Computed values

- AgCu$_{3}$Al$_{3}$ in R3m: PBEsol mean atomic volume 14.1 A^3/atom
- Fe3GaSi2 in P6/mmm, neutral C interstitial, 36-atom cell: PBEsol near-Fermi-level density of states (DOS, window half-width ≈ 0.4 eV) 0.656 states/eV per atom, spin polarization near the Fermi level -51.59 %, largest atomic spin magnetic moment 1.508 Bohr magnetons
- YRhBi2 in P4/nmm, (100) surface, 11.3 Å film: BEEF-vdW work function 4.12 eV
- Zr$_{2}$Ge in P31m, neutral V$_{\mathrm{Ge}}$ (site 2 of 2), in the germanium-rich limit, using a cell of 27 atoms: r2SCAN+rVV10 formation energy 4.14 eV